DFT results

| compound | system | method | remark | result |
|---|---|---|---|---|
| AlN(0001):H | reaction Ga(C2H5)3(g) + H* → Ga(C2H5)2* + C2H6(g) (exchange with a surface group; the molecule's C atom bonds to the surface group's H atom, and the rest of the molecule stays on the surface) at a surface Al atom, θ_H = 0.75 ML, cell area 1.00 nm² | r2SCAN+rVV10 | not checked against measurements; a higher saddle may lie on the way; a lower path may exist; other bonds change too; the saddle covers only a later part of the step; the saddle covers only part of the step | reverse barrier (from the adsorbed products) 2.22 eV |
| hydroxylated bixbyite In2O3(111), with 3.4 bridging OH per nm² | reaction O-H* + Ta(NMe2)5 → O-Ta(NMe2)4* + HNMe2 (first ligand exchange), 1.78 nm² cell | RPBE//r2SCAN+rVV10 | r2SCAN+rVV10 missed its lab check on barriers; a barrierless path may exist; charge probably enters the slab's conduction band, so it's sensitive to the k-mesh and method | reverse barrier (from the adsorbed products) 0.90 eV |
| otherwise clean 2×1 surface of fully strained Si₀.₅Ge₀.₅(001) on Si, in-plane strain −2.0% | reaction GaCl2* → GaCl* + Cl* (decomposition of an adsorbed fragment; the group's Cl moves to a surface Ge atom that is two bonds from its site, and its Ga atom bonds to a surface Si atom that is two bonds from its site) at the two atoms of one dimer (Si-GaCl2 and Si-Cl), surface supercell of 2.36 nm² | r2SCAN+rVV10 | this method missed its lab check on barriers; may be too high, as neighbouring dimers tilt alike at a saddle; one random arrangement of the alloy; other bonds change too; the saddle may be that of another motion; the surface rearranged as it relaxed | reverse barrier 0.80 eV |
| an In dangling bond (backed by two As and two O) near the interface of Al2O3 on In-terminated InAs(001) | 1.0 Å into the InAs from interface 1, the upper cation-terminated (001) face of InAs against Al2O3, total charge 0, reaction: In• + NH3 → In-NH2 + H | HSE06 | one path at one site in one model; the released atom ends up bonded, not free; an end point may not be fully relaxed; may include a change elsewhere in the stack; not checked against measurements | reverse barrier 1.00 eV |
| threefold-coordinated Si with two O and one Ge neighbours near the SiO₂/Ge(001) interface | 1.1 Å into the amorphous SiO2 from interface 2, total charge 0, reaction: Si• + H2 → Si-H + H | r2SCAN | one path at one site in one model; the bonds that change differ from those named; the released atom ends up bonded, not free; an end point may not be fully relaxed; the same calculation in HSE06 missed its lab check | reverse barrier 1.40 eV |
| uncovered β-Ga₂O₃(010) | reaction TiCl4 → TiCl3* + Cl* (dissociative adsorption), surface supercell of 1.37 nm² | HSE06-D3(BJ)//r2SCAN+rVV10 | r2SCAN+rVV10 missed its lab check on barriers; a higher saddle may lie on the way; a lower path may exist; other bonds change too; the saddle covers only a later part of the step; the saddle covers only part of the step | reverse barrier 0.56 eV |
| Si(100)-(2×1), with one Br on each dimer atom | etch step (*Si)2SiBr2 + HBr(g) → (*Si)SiBr3 + *SiH (HBr breaking the Si-Si back bond; once the site has reacted with 1 Br2), 1.18 nm² cell | HSE06-D3(BJ)//r2SCAN+rVV10 | r2SCAN+rVV10 missed its lab check on barriers; a higher saddle may lie on the way; a lower path may exist; includes the strain of a crowded layer; one ligand starts as a bridge to another atom; other bonds change too; the saddle covers only a later part of the step; the saddle covers only part of the step | reverse barrier 1.85 eV |
| NH₂/NH-terminated a-Si₃N₄ (4.3 NH₂ nm⁻², 4.3 NH nm⁻²) | etch step (*N)3Si(NH2) + HF(g) + H2O(g) → (*N)2SiF(NH2) + *NH + H2O(g) (HF breaking the Si-N back bond, with H2O as the proton's relay), initial d(Si-N) = 1.72, 1.75, 1.77, 1.77 Å at the reacting Si, 1.77 Å bond broken, cell area 1.16 nm² | HSE06-D3(BJ)//r2SCAN+rVV10 | r2SCAN+rVV10 missed its lab check on barriers; a higher saddle may lie on the way; a lower path may exist; its edge-sharing tetrahedra may be unusually reactive; one patch of a glass that a learned potential made; one site of one small amorphous model; the product has a lower form; the surface is metastable, as it has a lower form | reverse barrier (from the adsorbed products) 1.97 eV |